DFT results

Formula  Space group  Case  Method  Work function [eV]
Mg2IrSn  P63/mmc  (10-11) surface  r²SCAN  3.52